Simulation summary

EAM (force field) gives CoNiCu (I4mm) an elastic stiffness constant C44 of 104.3 GPa, a νH of 0.304, a polycrystalline longitudinal sound velocity of 5.316 km/s, a shear sound speed (polycrystalline) of 2.820 km/s and a θD^el of 418.6 K.
PET-OMat-S (machine-learned potential) gives InVO3 (R3c) an elastic stiffness constant C44 of 55.92 GPa.
PET-OMAD-S (machine-learned potential) gives In₃NPSb (P3m1) an elastic stiffness constant C44 of 18.56 GPa, a νH of 0.360, a polycrystalline longitudinal sound velocity of 3.907 km/s, a shear sound speed (polycrystalline) of 1.827 km/s and a θD^el of 211.1 K.
PET-OMAD-S (machine-learned potential) gives C₃NbTa₂ (P3̄m1) an elastic stiffness constant C44 of 195.2 GPa, a νH of 0.285, a polycrystalline longitudinal sound velocity of 6.309 km/s, a shear sound speed (polycrystalline) of 3.459 km/s and a θD^el of 516.7 K.
PET-MAD-S 1.6 (machine-learned potential) predicts that Ga2Al3As4Sb (R3m) has an elastic stiffness constant C44 of 34.54 GPa.
PET-MAD-S 1.6 (machine-learned potential) predicts that Al₄CuRu (R3̄m) has an elastic stiffness constant C44 of 39.07 GPa and a νH of 0.333.
PET-MAD-S 1.6 (machine-learned potential) gives Pd2AuCu3Sn6 (R3) an elastic stiffness constant C44 of 41.91 GPa, a highest zone-center phonon frequency of the computed cell of 219.9 cm-1, a mixing energy relative to AuCuSn₂ and PdCuSn₂ in the R3 structure of -5.164 meV/atom, a νH of 0.372, a polycrystalline longitudinal sound velocity of 3.634 km/s and a shear sound speed (polycrystalline) of 1.641 km/s.
PET-OMat-S (machine-learned potential) gives PbSSeSn (R3m) an elastic stiffness constant C44 of 12.24 GPa, a νH of 0.333, a polycrystalline longitudinal sound velocity of 2.898 km/s, a shear sound speed (polycrystalline) of 1.451 km/s and a θD^el of 160.5 K.